DFT results

With PBEsol+DMFT, we obtain for PdCoAu6 [I4/mmm] a largest long-lived d-shell local moment in the paramagnetic state of 1.847 μB and a largest unscreened (instantaneous) d-shell local moment of 1.946 μB.

With PBEsol+D3(BJ), we obtain for Cs2KAsF6 [Fm-3m] a Voigt–Reuss–Hill shear modulus of 19.23 GPa, an aggregate Young's modulus Y (VRH) of 50.18 GPa, an elastic stiffness constant C11 of 89.44 GPa, an elastic stiffness constant C12 of 19.54 GPa and an elastic stiffness constant C44 of 12.59 GPa.

With r²SCAN+SOC, we obtain for MgCu2F6 [P-31m] an electronic DOS in a window of about ±0.2 eV centered on the Fermi energy of 1.016 states/eV per atom, a maximum local spin moment of 0.771 μB and a maximum absolute local orbital moment of 0.082 μB.

Calculations on LiNbRhTl [F-43m] with r2SCAN yield an elastic stiffness constant C44 of 74.73 GPa, a polycrystalline Poisson's ratio ν (Hill average) of 0.332, a polycrystalline longitudinal sound velocity of 4.579 km s⁻¹, a S-wave velocity of the polycrystalline material of 2.297 km s⁻¹ and a Θ_D (elastic) of 304.0 K.